Formula	Theory	Remark	Pt height above the top atomic layer in charge state -2 [angstrom]	Bader partial charge on the Pt atom, cell charge -2 [e]
Pt adatom on a freestanding 1T-phase HfSe$_{2}$ monolayer	HSE06	such sites, shapes and spins missed their lab check	0.19	-0.69